Task: estimate the GGA-PBEsol result for the CsTlF2(001) surface [C2/m, #12] (5.4 Å thick film).
Answer: surface energy σ 0.15 J m-2

Q: What does r2SCAN meta-GGA give for a neutral Pt vacancy in Lu4PtCd [F-43m] (24-atom cell)?
A: The average outward relaxation of the first-neighbor shell around the defect is -0.027 angstrom and the displacement d_max of the most displaced host atom is 0.064 angstrom.